Simulation summary

Co2FeAl(100) on LiOH(001) by r2SCAN+rVV10 (remark: this method failed a lab check: work of separation) -> ideal work of separation (W_sep) 0.467 J/m²